DFT results

Compound & Space group & experiment & Theory & Result \\
\hline
cubic TaRuAs & F$\bar{4}$3m & - & PET-MAD-S 1.6+D3(BJ) (machine-learned potential) & lowest optical phonon frequency at Γ (imaginary shown as negative) 187.9 1/cm \\
orthorhombic Ca$_{2}$CoPtN$_{2}$ & Pmmm & - & r2SCAN & N(E) within ~0.4 eV of E$_{F}$ 0.452 states/eV per atom; maximum zone-centre vibrational frequency of the computational cell 967.4 1/cm \\
monoclinic GaBi$_{3}$Se$_{3}$Te$_{3}$ & Pm & - & LDA & volume 28.7 Å^3/atom \\
beta-Bi$_{2}$Ti$_{4}$O$_{11}$ & - & Bi2Ti4O11 (monoclinic, C2/c): optical gap 3.24 eV (powder, UV-Vis diffuse reflectance) & LDA+U & calculated band gap 2.41 eV \\